DFT results

AlNaP2Sn (space group R3m, no. 160) by HSE06 -> calculated lowest direct bandgap 2.56 eV